First-principles data

Task: estimate the DFT-r2SCAN result for a neutral missing In atom in scandium indium hafnium nitride (ScIn2Hf4N7) (space group C2/m) (28-atom simulation cell).
Answer: average nearest-neighbor outward relaxation at the defect site 0.127 Å and maximum host-atom displacement 0.151 Å

Q: What does DFT-r2SCAN give for a neutral C-on-Co antisite defect in lanthanum cobalt carbide (LaCoC) (space group P42/mmc) (24-atom simulation cell) (remark: doubtful)?
A: The average nearest-neighbor outward relaxation at the defect site is -0.469 Å and the maximum host-atom displacement is 0.469 Å.

Q: What does DFT-r2SCAN give for a neutral Sc-on-Pd antisite defect (next to 3 Mg, 6 Pd, 4 Sc and 1 Sn) in MgSc2Pd4Sn intermetallic (space group R-3m) (32-atom simulation cell)?
A: The average nearest-neighbor outward relaxation at the defect site is 0.022 Å and the maximum host-atom displacement is 0.267 Å.

Q: What does DFT-r2SCAN give for a neutral Ag vacancy (next to 9 Ag and 3 Se) in Ag5Se (space group P-62m) (36-atom cell)?
A: The average nearest-neighbor outward relaxation at the defect site is -0.063 Å and the maximum host-atom displacement is 0.183 Å.